Formula  System  Functional  Result
α-quartz SiO2(10-10) with 7.6 vicinal silanols per nm²  etch step (*O)3Si(OH) + HF(g) → (*O)3SiF + H2O(g) (HF replacing OH), 1.31 nm² cell  r2SCAN+rVV10  zero-point energy term ΔZPE in the reaction barrier from the adsorbed state -0.06 eV; zero-point energy difference, transition state minus isolated reactants 0.03 eV; zero-point energy correction to the adsorption energy prior to reaction 0.09 eV; zero-point correction ΔE_ZPE to the energy of reaction from isolated reactants to isolated products 0.00 eV
otherwise H-covered Si(001) with a (2×1) reconstruction  reaction PH3(g) → PH2* + H* (dissociative adsorption; PH2 goes to the Si atom and H to the Ge atom) at the two atoms of one dimer (bare Si and bare Ge), surface cell area 2.36 nm²  r2SCAN+rVV10  ZPE shift of the forward reaction barrier, from the adsorbed state -0.10 eV; zero-point vibrational contribution to the energy of the activated complex, relative to the separated reactants 0.00 eV; ZPE correction to the adsorption energy of the unreacted adsorbed state 0.10 eV; ΔE_ZPE of the product state, referenced to the separated reactants 0.05 eV